Simulation summary

| crystal | space group | system | theory | remark | result |
|---|---|---|---|---|---|
| TaWCr2 | Fm-3m | V substituting for Cr, 1 in 16 | HSE06 | doubtful: it includes the strain energy of another functional's geometry | substitutional energy -0.92 eV |
| tetragonal niobium oxide (Nb4O5) | P42/nmc, #137 | (001) facet, 7.2 Å thick film | PBEsol | - | vacuum work function 4.09 eV |
| monoclinic CoGe | C2/m | - | HSE06 | doubtful: it includes the strain energy of another functional's geometry | formation energy from the elements 0.05 eV atom⁻¹ |
| monoclinic calcium vanadium oxide (CaVO2) | C2/m, #12 | Nb(V), 1 of 8 replaced | r2SCAN | - | largest on-site spin moment 2.310 μB |
| rhombohedral strontium chromium oxide (Sr3Cr2O8) | R-3m, #166 | neutral V(O) (2-fold site), supercell of 26 atoms | PBEsol | doubtful: the cell isn't fully relaxed | DOS near EF (about ±0.4 eV) 0.435 states/eV per atom; spin polarization near EF 85.26 %; total spin magnetic moment of the cell 4 μB; largest on-site spin moment 0.842 μB |
| trigonal calcium ruthenium oxide (CaRu2O6) | P-31m, #162 | - | PBEsol | - | formation energy from the elements -1.54 eV atom⁻¹ |
| orthorhombic intermetallic La2PdCu3 | Fmmm, #69 | neutral V(La) (next to 8 Cu and 4 Pd), supercell of 36 atoms | HSE06 | - | DOS near EF (about ±0.4 eV) 0.481 states/eV per atom |
| Pt3V2S3Se7 | - | sheet | GAM | doubtful | VBM depth below vacuum 5.04 eV |
| Co7Pd4Ni5 | Pmm2 | Ir substituting for Co (site 5 of 7), 14.3% Ir | WC | - | DOS near EF (about ±0.4 eV) 1.255 states/eV per atom; spin polarization near EF -59.74 %; total spin magnetic moment of the cell 15.81 μB; largest on-site spin moment 1.890 μB |
| hexagonal Rh6SrSbAs3 | P-6m2, #187 | - | HSE06 | - | DOS near EF (about ±0.4 eV) 0.380 states/eV per atom |
| tetragonal intermetallic Ti3Fe2Al | P4/mmm, #123 | neutral Fe(Ti) (13-fold site), 24-atom simulation cell, with respect to the elemental phases | r2SCAN | doubtful: the cells may be in different spin or electronic states, so their differences needn't come from the stated change | defect formation enthalpy ΔHf -0.04 eV |
| Ca3Y | P4/nmm | (110) surface, 8.0 Å film | HISS | doubtful: it includes the strain energy of another functional's geometry | E_surf 0.55 J/m² |